Calculated properties

compound  case  method  remark  Ti-S internuclear distance across the new bond in the optimized product structure [Å]
zinc-blende ZnS(110) with 1 ML of H2S (one per surface Zn), one third dissociated to SH + H  reaction S-H* + TiCl4 → S-TiCl3* + HCl (first ligand exchange), 1.22 nm² simulation cell  r²SCAN+rVV10  the reference surface relaxed to a lower form  2.41